Computed values

r2SCAN+rVV10 predicts that anti-Th3P4-type Nd$_4$Sb$_3$ has a formation enthalpy of -1.27 eV atom⁻¹. r2SCAN gives BaCu$_{10}$P$_4$ (C2/m, monoclinic) a mass density of 6.96 g/cc, an E$_{compound}$ − E$_{competing}$ phases of 28 meV/atom, a cohesion energy of 3.92 eV atom⁻¹ and a DOS at the Fermi level of 0.23 per eV per atom. r2SCAN gives Dy$_2$PtSi$_3$ (Fmmm, orthorhombic) a mass density of 8.65 g/cc, an E$_{compound}$ − E$_{competing}$ phases of -94 meV/atom and a DOS at the Fermi level of 0.42 per eV per atom. r2SCAN gives the (201) TiV$_2$N surface (C222$_1$, orthorhombic) a surface energy γ of 2.77 J m-2. r2SCAN predicts that tau-boride Hf$_2$Co$_{21}$B$_6$ has a largest site-resolved magnetic moment of 2.13 μ_B, a saturation magnetization of 1.10 T, an absolute value of the spin polarization at E$_F$ of 61 % and an E(lowest non-FM order) − E(FM) of 20 meV per magnetic atom. vdW-DF-cx gives Ca17PbGa18Se18S27 (P3m1) a net magnetic moment μ of 0.00 Bohr magnetons per atom. r2SCAN+rVV10 gives HgSn$_3$SbAs (P2$_1$/m, monoclinic) a net magnetic moment μ of 0.00 Bohr magnetons per atom. r2SCAN+rVV10 gives neutral V$_{Te}$ in TlGe$_3$SbTe$_5$ (Cm, monoclinic) (Te-rich chemical potentials) an energy of formation of 1.30 eV.